DFT results

RPBE gives the oxygen-containing Σ = 3 (111)[1-10] symmetrical tilt (coherent twin) boundary in face-centred cubic Ir (areal solute density 1.3 atoms/nm²) (remark: the same calculation in r2SCAN missed its lab check) a segregation energy at the most favorable segregation site, referenced to the lowest-energy bulk Ir site (negative means segregation is favorable) of -0.15 eV.